Computed values

formula & space group & theory & remark & result \\
\hline
CdLiNa$_2$F$_6$ & P2$_1$/c & HSE06 & - & calculated E$_g$^dir 0.93 eV \\
Am$_2$GaMnO$_6$ & P2$_1$/c & r²SCAN+U & - & average atomic basin volume of manganese from Bader analysis 7.6 Å³; average atomic basin volume of gallium from Bader analysis 6.8 Å³; average atomic basin volume of americium from Bader analysis 16.7 Å³; average atomic basin volume of oxygen from Bader analysis 11.6 Å³ \\
Ga$_2$AgNiLa & P4/nmm & r2SCAN & metallic, and in good metals electrons carry most of the heat & K/μ 3.08; longitudinal wave speed c$_L$ 4.16 km s⁻¹; shear wave velocity 1.98 km s⁻¹; mean acoustic wave velocity 2.23 km s⁻¹; Debye temperature 248 K; minimum phonon thermal conductivity 0.63 W/m-K \\
C14H9F3N4O & P-1 & HSE06 & - & calculated E$_g$^dir 3.50 eV; calculated band-gap energy (incl. SOC) 3.36 eV \\